Calculated properties

r²SCAN gives tetragonal VMn2Al in P42/mmc (remark: doubtful: the average over energy may be far from the value at the Fermi level itself, and can even change the other way) a spin polarization near the Fermi level of -2.62 %.
GGA-PBEsol gives monoclinic yttrium hafnate (Y2Hf2O7) in C2/m a B0 of 110 GPa.
r²SCANh predicts that tetragonal Ti2PtNiGe2 in P-4m2 has a theoretical smallest valence-to-conduction band gap at the same k-point of 1.194 eV.
DFT-LDA predicts that calcite-type gallium borate (+3% (10-10) biaxial strain, out-of-plane dimension fixed) (remark: doubtful) has a hole effective mass mh* harmonically averaged over directions of 1.678 m₀.
GGA-PBE gives trigonal PtNiAl in P3m1 a theoretical bandgap of 0.0 eV.
GGA-PBEsol predicts that rhombohedral MnFeO3 in R3c (under 12 GPa pressure) has a theoretical bandgap of 0.0 eV.
GGA-PBE gives trigonal PbHgSeTe in P3m1 a stiffness matrix element C11 of 41.45 GPa, a stiffness matrix element C12 of 20.33 GPa, a stiffness matrix element C13 of 15.42 GPa, a stiffness matrix element C33 of 30.67 GPa and a stiffness matrix element C44 of -8.14 GPa.
PET-OMat-S (machine-learned potential) gives rhombohedral In8P7As in R3 a ΔHf of -0.1 eV per atom.